Simulation summary

hydrogenated amorphous silicon carbonitride (SiCN:H) with 39% H (modelled as Si36N22C28H54), reaction Si-C + CH3OH → Si-OCH3 + H-C of one molecule with one Si-C bond, at one 1.96 Å bond picked for a low transition state, with the attacked Si bonded to 1 N and 3 C, and the leaving C to 1 H and 3 Si at angles of 102°, 111° and 121° to the bond; r2SCAN+rVV10 (remark: not checked against measurements; the glass is a bond-switching model); pre-reactive complex energy relative to the separated reactants (free molecule and empty glass) -0.29 eV
Si2N2O glass, reaction Si-N + H2O → Si-OH + H-N of one molecule with one Si-N bond, N bound to 3 Si is displaced from Si with 1 O and 3 N ligands, at a single representative 1.75 Å bond forming Si–N–Si angles of 87° and 134°; r2SCAN on r2SCAN+rVV10 geometries (remark: not checked against measurements; a learned potential made the glass; other bonds change too); pre-reactive complex energy relative to the separated reactants (free molecule and empty glass) 0.37 eV
SrTiO3 glass, reaction Ti-O + H2O → Ti-OH + H-O of one molecule with one Ti-O bond, at one 1.8 Å bond chosen for a low-energy saddle point, where the Ti under attack has 5 O neighbours and the leaving O has 1 Ti and 3 Sr, its other bonds lying at 100°, 100° and 106° to this one; rev-vdW-DF2 on r2SCAN+rVV10 geometries (remark: not checked against measurements; a learned potential made the glass; other bonds change too; the search is unsure in glasses with a metal); pre-reactive complex energy relative to the separated reactants (free molecule and empty glass) -0.70 eV
organosilicate glass (SiCOH) with CH3/Si = 1 (Si22C22O33H66 model), reaction Si-CH3 + H2O → Si-OH + CH4 of one molecule with one Si-CH3 bond, a single typical 1.84 Å bond between the attacked Si (bound to 3 O, 1 C) and the leaving C (bound to 3 H, 1 Si, angles to the bond 109°, 112°, 112°); r2SCAN+rVV10 (remark: not checked against measurements; the glass is a bond-switching model); pre-reactive complex energy relative to the separated reactants (free molecule and empty glass) -0.30 eV
carbon-doped oxide (SiCOH) with two CH3 for every three Si (amorphous Si27C18O45H54 model), reaction Si-O + CH3OH → Si-OCH3 + H-O of one molecule with one Si-O bond, at one 1.63 Å bond selected for low transition-state and product energies, attacked Si coordinated by 4 O, leaving O by 2 Si, Si–O–Si angle 126°; rev-vdW-DF2 on r2SCAN+rVV10 geometries (remark: not checked against measurements; the glass is a bond-switching model); pre-reactive complex energy relative to the separated reactants (free molecule and empty glass) -0.48 eV
amorphous Si44O66 cell representing SiOₓ at x = 1.5, reaction Si-O + HF → Si-F + H-O of one molecule with one Si-O bond, for a single 1.66 Å bond selected for its low transition-state energy, attacked Si coordinated by 3 O and 1 Si, leaving O by 2 Si, Si–O–Si angle 121°; r2SCAN+rVV10 (remark: not checked against measurements; the glass is a bond-switching model); pre-reactive complex energy relative to the separated reactants (free molecule and empty glass) -0.54 eV
Al2O3 glass, reaction Al-O + H2 → Al-H + H-O of one molecule with one Al-O bond, at a typical 1.83 Å bond making Al–O–Al angles of 98° and 107°, target Al bonded to 5 O, leaving O to 3 Al; r2SCAN+rVV10 (remark: not checked against measurements; a learned potential made the glass; the search is unsure in glasses with a metal); pre-reactive complex energy relative to the separated reactants (free molecule and empty glass) 1.14 eV
C96H54 model of a-C:H at 36 at% H, reaction C=C + H2O → C(OH)-CH of one molecule with one C=C bond, at one 1.34 Å bond picked as typical, with the attacked C bonded to 1 H and 2 C, and the double bond's other C to 3 C at angles of 117° and 126° to the bond; r2SCAN on r2SCAN+rVV10 geometries (remark: not checked against measurements; the glass is a bond-switching model); pre-reactive complex energy relative to the separated reactants (free molecule and empty glass) 0.49 eV
amorphous Zn2SiO4, reaction Si-O + HF → Si-F + H-O of one molecule with one Si-O bond, at one 1.63 Å bond picked as typical, with the attacked Si bonded to 4 O, and the leaving O to 1 Si and 2 Zn at angles of 122° and 129° to the bond; PBE0-D3(BJ) on r2SCAN+rVV10 geometries (remark: not checked against measurements; a learned potential made the glass; other bonds change too; the search is unsure in glasses with a metal; the molecule is no longer intact at the start); pre-reactive complex energy relative to the separated reactants (free molecule and empty glass) 1.38 eV
Si4O5N2 glass, reaction Si-N + HF → Si-F + H-N of one molecule with one Si-N bond, local geometry of one site selected for a low transition state: Si–N 1.62 Å, Si–N–Si 142°, 4 N nearest neighbours at the attacked Si, 2 Si at the leaving N; PBE0-D3(BJ) on r2SCAN+rVV10 geometries (remark: not checked against measurements; a learned potential made the glass); pre-reactive complex energy relative to the separated reactants (free molecule and empty glass) -0.48 eV
Al2SiO5 glass, reaction Si-O + H2O → Si-OH + H-O of one molecule with one Si-O bond, for one 1.61 Å Si–O bond chosen for a low-energy transition state, attacked Si bonded to 4 O, leaving O bonded to 1 Si and 1 Al with a bond angle of 122°; r2SCAN on r2SCAN+rVV10 geometries (remark: not checked against measurements; a learned potential made the glass; other bonds change too; the search is unsure in glasses with a metal); pre-reactive complex energy relative to the separated reactants (free molecule and empty glass) -0.52 eV
Si44N62H26 supercell representing amorphous SiN:H with 20 at% H, reaction Si-H + H2 → Si-H + H2 of one molecule with one Si-H bond, one site selected as typical, initial bond length 1.45 Å, attacked Si linked to 1 H and 3 N, leaving-group H to 1 Si; r2SCAN on r2SCAN+rVV10 geometries (remark: not checked against measurements; the glass is a bond-switching model); pre-reactive complex energy relative to the separated reactants (free molecule and empty glass) 0.63 eV
InGaZnO4 glass, reaction Ga-O + H2 → Ga-H + H-O of one molecule with one Ga-O bond, local environment of one typical 2.01 Å bond: 5 O around the attacked Ga, 2 Ga and 2 Zn around the departing O, with angles of 89°, 106° and 126° to the bond at the latter; PBE0-D3(BJ) on r2SCAN+rVV10 geometries (remark: not checked against measurements; a learned potential made the glass; other bonds change too; the search is unsure in glasses with a metal); pre-reactive complex energy relative to the separated reactants (free molecule and empty glass) 1.81 eV
HfAl2O5 glass, reaction Hf-O + H2O → Hf-OH + H-O of one molecule with one Hf-O bond, at one 3.89 Å bond picked for a low transition state and for a low product, with the attacked Hf bonded to 6 O, and the leaving O to 1 Al and 2 Hf at angles of 64°, 67° and 134° to the bond; PBE0-D3(BJ) on r2SCAN+rVV10 geometries (remark: not checked against measurements; a learned potential made the glass; other bonds change too; the search is unsure in glasses with a metal; counted from a lower form of the glass); pre-reactive complex energy relative to the separated reactants (free molecule and empty glass) -1.04 eV
HfSiO4 glass, reaction Si-O + H2O → Si-OH + H-O of one molecule with one Si-O bond, attack on Si with 4 O ligands, at one bond of length 1.65 Å selected for a low TS, leaving O attached to 1 Si and 2 Hf at 102° and 127° relative to the bond; rev-vdW-DF2 on r2SCAN+rVV10 geometries (remark: not checked against measurements; a learned potential made the glass; other bonds change too; the search is unsure in glasses with a metal); pre-reactive complex energy relative to the separated reactants (free molecule and empty glass) -0.58 eV
GeO2 glass, reaction Ge-O + HF → Ge-F + H-O of one molecule with one Ge-O bond, at one 1.76 Å bond picked as typical, with the attacked Ge bonded to O at 1.75, O at 1.76, O at 1.77 and O at 1.77 Å, and the leaving O to 2 Ge at an angle of 126° to the bond; r2SCAN on r2SCAN+rVV10 geometries (remark: not checked against measurements; a learned potential made the glass); pre-reactive complex energy relative to the separated reactants (free molecule and empty glass) -0.46 eV
PSG with a 1:8 P:Si atomic ratio (modeled as Si32P4O74), reaction Si-O + HBr → Si-Br + H-O of one molecule with one Si-O bond, scission of a representative 1.61 Å bond, with 4 O around the attacked silicon and 2 Si subtending 162° at the leaving oxygen; r2SCAN on r2SCAN+rVV10 geometries (remark: not checked against measurements; the glass is a bond-switching model); pre-reactive complex energy relative to the separated reactants (free molecule and empty glass) -0.06 eV
borophosphosilicate glass with three B and two P to 14 Si (modelled as Si28B6P4O75), reaction Si-O + H2O → Si-OH + H-O of one molecule with one Si-O bond, at one 1.62 Å bond picked for a low transition state, with the attacked Si bonded to 4 O, and the leaving O to 2 Si at an angle of 144° to the bond; r2SCAN on r2SCAN+rVV10 geometries (remark: not checked against measurements; the glass is a bond-switching model); pre-reactive complex energy relative to the separated reactants (free molecule and empty glass) -0.30 eV
densified amorphous SiO2, reaction Si-O + H2O → Si-OH + H-O of one molecule with one Si-O bond, at one 1.61 Å bond picked as typical, with the attacked Si bonded to 4 O, and the leaving O to 2 Si at an angle of 143° to the bond; r2SCAN on r2SCAN+rVV10 geometries (remark: not checked against measurements; the glass is a bond-switching model; other bonds change too); pre-reactive complex energy relative to the separated reactants (free molecule and empty glass) 0.58 eV
hybrid organosilica glass (SiCOH) with CH2 substituted for one in four bridging oxygens (simulation cell Si32C16O48H32), reaction Si-O + HF → Si-F + H-O of one molecule with one Si-O bond, for one 1.62 Å Si–O bond selected for low product energy, attacked Si coordinated by 4 O, leaving O by 2 Si, Si–O–Si angle 162°; r2SCAN on r2SCAN+rVV10 geometries (remark: not checked against measurements; the glass is a bond-switching model); pre-reactive complex energy relative to the separated reactants (free molecule and empty glass) -0.28 eV
amorphous Si-O-C network in which 9% of the atoms are C and none are H (model stoichiometry Si42C10O64), reaction Si-C + HF → Si-F + H-C of one molecule with one Si-C bond, for cleavage of one typical Si–C bond of length 1.89 Å, Si center bound to 2 O and 2 C, departing C bound to 4 Si, angles at C of 84°, 103° and 112° to the bond; PBE0-D3(BJ) on r2SCAN+rVV10 geometries (remark: not checked against measurements; the glass is a bond-switching model); pre-reactive complex energy relative to the separated reactants (free molecule and empty glass) 0.27 eV
amorphous SiBCN with 8 at.% H (Si28B24N54C8H10 model), reaction B-N + H2 → B-H + H-N of one molecule with one B-N bond, at one 1.44 Å bond picked for a low product, with the attacked B bonded to 2 N and 1 C, and the leaving N to 1 H and 2 B at angles of 104° and 114° to the bond; r2SCAN on r2SCAN+rVV10 geometries (remark: not checked against measurements; the glass is a bond-switching model; this glass's gap and easiest reactions may be those of defects); pre-reactive complex energy relative to the separated reactants (free molecule and empty glass) 0.17 eV
HfO2 glass, reaction Hf-O + NH3 → Hf-NH2 + H-O of one molecule with one Hf-O bond, one reaction site selected for a low transition state, bond length 3.55 Å, 6 O on the attacked Hf, 3 Hf on the leaving O, angles to that bond at O of 85°, 95° and 126°; rev-vdW-DF2 on r2SCAN+rVV10 geometries (remark: not checked against measurements; a learned potential made the glass; other bonds change too; the search is unsure in glasses with a metal; counted from a lower form of the glass); pre-reactive complex energy relative to the separated reactants (free molecule and empty glass) 0.46 eV
a-SiC:H (42 at.% H, Si40C44H60), reaction Si-Si + H2 → Si-H + H-Si of one molecule with one Si-Si bond, at one 2.4 Å bond picked as typical, with the attacked Si bonded to 3 C and 1 Si, and the leaving Si to 1 H, 1 C and 2 Si at angles of 106°, 107° and 115° to the bond; r2SCAN+rVV10 (remark: not checked against measurements; the glass is a bond-switching model); pre-reactive complex energy relative to the separated reactants (free molecule and empty glass) -0.11 eV